Calculations on one impact of a neutral 14 eV Ar atom on graphite(0001) (incident at 60° from the normal, on a line that passes 1.74 Å from C at the top and 1.03 Å from C at the top, slab at 0 K, depths below the host's highest atom, negative above it) with r2SCAN molecular dynamics (remark: one trajectory, not a mean) yield a potential energy change ΔV at 1.3 fs along the trajectory of -0.03 eV, a potential energy change ΔV at 9.2 fs along the trajectory of 0.00 eV, a potential energy change ΔV at 17.1 fs along the trajectory of 0.12 eV, a potential energy change ΔV at 25.1 fs along the trajectory of 0.58 eV, a potential energy change ΔV at 33.3 fs along the trajectory of 1.58 eV and a potential energy change ΔV at 41.9 fs along the trajectory of 2.42 eV.

With r2SCAN molecular dynamics, we obtain for one impact of a neutral 25 eV He atom on clean (100) surface of tungsten (incident along the normal, on a line that passes 0.35 Å from W 1.5 Å below the top and 1.87 Å from W 3.1 Å below the top, slab at 0 K, depths below the host's highest atom, negative above it) (remark: one trajectory, not a mean) a potential energy change ΔV at 11.1 fs along the trajectory of 21.66 eV, a potential energy change ΔV at 13.3 fs along the trajectory of 6.50 eV, a potential energy change ΔV at 18.5 fs along the trajectory of 4.00 eV, a potential energy change ΔV at 22.6 fs along the trajectory of 0.79 eV, a potential energy change ΔV at 26.5 fs along the trajectory of 0.49 eV and a potential energy change ΔV at 30.5 fs along the trajectory of 0.59 eV.

With r2SCAN molecular dynamics, we obtain for the recoil ejection of Cl from the surface of H-capped Si(111) (one H per first-layer Si) functionalized with 2.6 Cl per nm² by displacement of H (individual trajectory of chlorine recoiling perpendicularly outward from the very top of the slab, initial kinetic energy 4.929 eV, 1 Cl–Si bond to the surface, 0 K, 1.15 nm² cell) a potential energy change ΔV at 10.27 fs along the trajectory of 0.94 eV, a potential energy change ΔV at 22.81 fs along the trajectory of 2.14 eV, a potential energy change ΔV at 38.21 fs along the trajectory of 3.12 eV, a potential energy change ΔV at 55.81 fs along the trajectory of 3.78 eV and a potential energy change ΔV at 80.01 fs along the trajectory of 4.12 eV.

Calculations on one impact of a neutral 25 eV Ar atom on fluorinated m-HfO2(-111) (18.3 F/nm²) (incident along the normal, aimed at a point 0.1 Å from the highest Hf atom, on a line that passes 0.54 Å from F 1.8 Å above the top and 0.10 Å from Hf at the top, slab at 0 K, depths below the host's highest atom, negative above it) with r2SCAN molecular dynamics (remark: one trajectory, not a mean) yield a potential energy change ΔV at 43.4 fs along the trajectory of 8.81 eV, a potential energy change ΔV at 61.1 fs along the trajectory of 13.34 eV, a potential energy change ΔV at 99.3 fs along the trajectory of 12.56 eV, a potential energy change ΔV at 117.3 fs along the trajectory of 11.81 eV, a potential energy change ΔV at 132.3 fs along the trajectory of 11.90 eV and a potential energy change ΔV at 162.3 fs along the trajectory of 11.46 eV.

Calculations on the recoil ejection of N from the surface of rearranged form of bare β-Si3N4(0001) (kick 50° from the outward normal at a random open azimuth to the N atom, which has 2 N-Si bonds to the surface and is outermost, 1.50 nm² cell at 0 K, one trajectory after a recoil of 10.76 eV) with r2SCAN molecular dynamics yield a potential energy change ΔV at 6.85 fs along the trajectory of 1.80 eV, a potential energy change ΔV at 15.08 fs along the trajectory of 5.26 eV, a potential energy change ΔV at 28.74 fs along the trajectory of 6.93 eV and a potential energy change ΔV at 53.35 fs along the trajectory of 8.25 eV.

With r2SCAN molecular dynamics, we obtain for one impact of a neutral 5 eV F atom on clean (111) surface of copper (at normal incidence, aiming point 0.1 Å from the highest Cu atom, line of incidence 0.10 Å from surface Cu and 1.36 Å from Cu at a depth of 2.1 Å, substrate at 0 K, depths relative to the highest substrate atom, positive into the substrate) (remark: the total energy wasn't well conserved; one trajectory, not a mean) a potential energy change ΔV at 1.1 fs along the trajectory of -1.91 eV, a potential energy change ΔV at 8.4 fs along the trajectory of -3.16 eV, a potential energy change ΔV at 15.2 fs along the trajectory of -2.29 eV, a potential energy change ΔV at 20.1 fs along the trajectory of 3.44 eV, a potential energy change ΔV at 29.2 fs along the trajectory of -3.20 eV and a potential energy change ΔV at 40.9 fs along the trajectory of 0.10 eV.

With r2SCAN molecular dynamics, we obtain for the recoil ejection of O from the surface of α-cristobalite SiO2(101) with 4.9 Si-CH3 per nm² (single trajectory, O bonded to 2 Si atoms of the slab and 2.45 Å lower than the highest atom, given 11.92 eV of kinetic energy along the outward normal, 1.63 nm² supercell, T = 0 K) a potential energy change ΔV at 4.61 fs along the trajectory of 1.87 eV, a potential energy change ΔV at 9.96 fs along the trajectory of 5.38 eV, a potential energy change ΔV at 15.84 fs along the trajectory of 7.89 eV, a potential energy change ΔV at 26.27 fs along the trajectory of 9.26 eV, a potential energy change ΔV at 39.77 fs along the trajectory of 10.04 eV and a potential energy change ΔV at 56.27 fs along the trajectory of 10.20 eV.

Calculations on the recoil ejection of Mo from the surface of (110) surface of molybdenum, initially bare, with 4.8 hydrogen atoms added per square nanometer (kick along the outward normal to the Mo atom, which has 10 Mo-Mo and 2 Mo-H bonds to the surface and lies 1.10 Å below the highest atom, 0.84 nm² cell at 0 K, one trajectory after a recoil of 8.122 eV) with r2SCAN molecular dynamics yield a potential energy change ΔV at 13.99 fs along the trajectory of 0.96 eV, a potential energy change ΔV at 27.19 fs along the trajectory of 2.17 eV, a potential energy change ΔV at 42.59 fs along the trajectory of 3.28 eV, a potential energy change ΔV at 60.19 fs along the trajectory of 4.49 eV, a potential energy change ΔV at 79.99 fs along the trajectory of 5.61 eV and a potential energy change ΔV at 106.39 fs along the trajectory of 6.53 eV.

With r2SCAN molecular dynamics, we obtain for one impact of a neutral 4 eV Xe atom on clean (111) surface of platinum (target at 0 K, bombarded at 45° to the normal, line of incidence 1.30 and 0.93 Å from two Pt atoms in the top surface plane, depth zero at the highest host atom, negative on the vacuum side) (remark: one trajectory, not a mean) a potential energy change ΔV at 160.2 fs along the trajectory of 1.72 eV, a potential energy change ΔV at 172.2 fs along the trajectory of 1.55 eV, a potential energy change ΔV at 250.2 fs along the trajectory of 1.12 eV, a potential energy change ΔV at 286.2 fs along the trajectory of 1.17 eV, a potential energy change ΔV at 322.2 fs along the trajectory of 0.95 eV and a potential energy change ΔV at 394.2 fs along the trajectory of 0.46 eV.

Calculations on the recoil ejection of N from the surface of bare HfN(100) surface (single trajectory, topmost N bonded to 5 Hf atoms of the slab and given 9.171 eV of kinetic energy along the outward normal, 0.82 nm² supercell, T = 0 K) with r2SCAN molecular dynamics yield a potential energy change ΔV at 4.86 fs along the trajectory of 0.74 eV, a potential energy change ΔV at 10.07 fs along the trajectory of 2.35 eV, a potential energy change ΔV at 14.99 fs along the trajectory of 4.04 eV, a potential energy change ΔV at 22.26 fs along the trajectory of 6.23 eV, a potential energy change ΔV at 32.68 fs along the trajectory of 7.74 eV and a potential energy change ΔV at 45.15 fs along the trajectory of 8.25 eV.

Calculations on one impact of a neutral 5 eV Cl atom on single-layer MoS2 nanosheet (0° off-normal, 0 K slab, initial line of flight 1.44 and 1.89 Å from two S atoms of the top layer, depth z positive into the slab from the outermost host atom) with r2SCAN molecular dynamics (remark: one trajectory, not a mean) yield a potential energy change ΔV at 89.7 fs along the trajectory of 1.09 eV, a potential energy change ΔV at 108.2 fs along the trajectory of 1.50 eV, a potential energy change ΔV at 127.2 fs along the trajectory of 1.97 eV, a potential energy change ΔV at 147.3 fs along the trajectory of 1.21 eV and a potential energy change ΔV at 190.8 fs along the trajectory of 1.85 eV.